Simulation summary

Formula; Symmetry; Method; Result
Ag-In-Ga compound Ag3InGa9; C2/m; r2SCAN; electronic DOS at the Fermi energy 0.36 per eV per atom
indium niobium chloride (In2Nb3Cl9); C2/m; r2SCAN; B0 13 GPa